| compound | case | functional | remark | shortest O(adsorbate)-Zr(surface) bond length [Å] | H-bond distance (shortest), adsorbate O-H donor, H···O acceptor [Å] | largest change in O–H bond distance upon adsorption [Å] | largest change in C–O bond distance upon adsorption [Å] |
|---|---|---|---|---|---|---|---|
| tBuOH adsorbed on bare monoclinic ZrO2(-111) | not dissociated, surface concentration 0.75E14 cm-2 | r²SCAN+rVV10 | at best metastable, as a reacted form is lower in r2SCAN+rVV10 | 2.24 | 1.54 | 0.070 | 0.015 |